Simulation summary

## tetragonal Nb5IrPt4 [P4/mmm, no. 123]
r²SCAN results
interband ε2 (3 eV): 18
interband ε2 (5 eV): 14